DFT results

With r²SCAN, we obtain for tetragonal GaIr2Ti(100) (I4/mmm) (8.1 Å film) a workfunction of 4.54 eV.
Calculations on the (11-20) surface of Zr2Sn (P63/mmc) (10.0 Å film) with MS-B86bl yield a workfunction of 3.92 eV.
Calculations on tetragonal Al5FeRu4 (P4/mmm) with r²SCAN (remark: doubtful; without LO-TO splitting) yield a maximum zone-center phonon frequency (no LO-TO splitting) of 361 cm⁻¹.
Calculations on orthorhombic Au2KPSe4 (I222) with TASK yield a strong-absorption onset (α = 10 μm⁻¹) of 3.171 eV, a reflectivity at 589 nm of 19.05 %, a RI at 589 nm of 2.549, a k at 589 nm of 0.020, a RI at 193 nm of 1.782 and a k at 193 nm of 1.034.